We ran GGA-PBE on TaCoNiAl [P4mm] and found that its average DOS within approximately ±0.2 eV of the Fermi level is 0.643 states/eV per atom and its average band velocity magnitude at E_F is 3.669 10⁵ m/s.
We ran PET-MAD-S 1.6 (machine-learned potential) on 3C-carborundum [F-43m, No. 216] (uniaxial [110] strain of +2%) and found that its total energy per atom referenced to zero strain is 5.139 meV/atom and its uniaxial tensile stress (negative in compression) is 7.988 GPa.